Computed values

Crystal  Symmetry  Theory  Bulk modulus B [GPa]
Ca5Mg4Al  P4/mmm  PET-OMat-S (machine-learned potential)  26